DFT results

## zinc-blende GeSi (space group F-43m), substitutional C impurity at the Si site complexed with a Si vacancy defect, ordered alloy
HSE results
remark: C_Si–v_Si(0) can rearrange into a lower defect; C_Si–v_Si can rearrange into a lower defect; C_Si(0) can rearrange into a lower defect
binding energy (positive if they attract) (C_Si(0) + v_Si(0) → C_Si–v_Si(0)): 0.19 eV

## HfO2 (space group Pca21), Al on Hf's site next to Zr on Hf's site
HSE results
remark: shallow levels aren't counted
lowest stable charge: -1 e